Simulation summary

[DFT (PBE)] ZnCuO2 (R-3m) (remark: doubtful: it includes the strain energy of another functional's geometry): ΔE (vs. R3m phase) = 105.3 meV/atom
[SevenNet-0+D3(BJ) (machine-learned potential)] 3C-SiC (F-43m): ΔE (vs. R3m phase) = -2.86 meV/atom
[TPSS] BiSb (Fm-3m): ΔE (vs. R3m phase) = 43.80 meV/atom
[GFN1-xTB (tight binding)] zinc-blende Sn0.5Ge0.5: ΔE (vs. R3m phase) = -62.93 meV/atom
[DFT (PBEsol)] tetragonal perovskite TiBaO3: ΔE (vs. R3m phase) = 1.34 meV/atom
[PBE+D3(BJ)] tetragonal CuI: ΔE (vs. R3m phase) = -1.87 meV/atom
[DFT (PBEsol)] ordered PbS0.5Se0.5 (R-3m) (remark: doubtful: it includes the strain energy of another functional's geometry): ΔE (vs. R3m phase) = -297.3 meV/atom
[PET-MAD-S 1.6 (machine-learned potential)] wurtzite GeC (P63mc), started as wurtzite: ΔE (vs. R3m phase) = 14.01 meV/atom